Computed values

r2SCAN meta-GGA gives P migration by the interstitial mechanism in IrO2 (P42/mnm) (at the highest saddle for diffusion along [001], P next to 4 O and 4 Ir) a shortest P-O interatomic distance of 2.14 Å, a shortest P-Ir interatomic distance of 2.43 Å and a shortest distance from P to any O site of the undistorted host lattice of 1.82 Å.